Calculations on the Σ7 (0001) twist grain boundary in hcp Ti with r²SCAN + Landauer transport (remark: this method missed its lab check; may not be converged) yield an areal resistance of 1.92 fΩ m², an average reflection probability R of 56.8 % and an area-normalised Landauer conductance, G/A of 0.2955 ×10¹⁵ S/m².

With r²SCAN + Landauer transport, we obtain for the CsCl-type IrAl(110) / 4 atomic planes of rock-salt TiN(001) / CsCl-type IrAl(110) junction (bottom/middle/top, surface cell ratio 7:10:7, ε_max = 0.6%, in-plane rotation of close-packed rows between adjacent crystals 9° (lower interface), 9° (upper interface)) (remark: this method missed its lab check on sharp joins of pure metals; an idealized interface) an areal resistance of 13.7 fΩ m², an average reflection probability R of 80.8 % and an area-normalised Landauer conductance, G/A of 0.05886 ×10¹⁵ S/m².

Calculations on the asymmetric 33.6° grain boundary (-2 -13 5)/(-3 -3 2) (Σ33) in L12 Zr3Al with PBEsol + Landauer transport (remark: the same calculation in r2SCAN missed its lab check on pure metals' clean boundaries; a lower structure may exist; may depend on the cell's size) yield an areal resistance of 2.94 fΩ m², a ⟨R⟩ for electrons impinging from the (2̄ 1̄3 5) grain of 60.4 %, a ⟨R⟩ for electrons impinging from the (3̄ 3̄ 2) grain of 59.2 % and an area-normalised Landauer conductance, G/A of 0.2031 ×10¹⁵ S/m².

Calculations on the (101̄6) symmetric tilt grain boundary about the [12̄10] axis in hcp Zr with LAK + Landauer transport (remark: the same calculation in r2SCAN missed its lab check; the boundary changed form in its last relaxation) yield an areal resistance of 2.67 fΩ m², an average reflection probability R of 59.8 % and an area-normalised Landauer conductance, G/A of 0.2237 ×10¹⁵ S/m².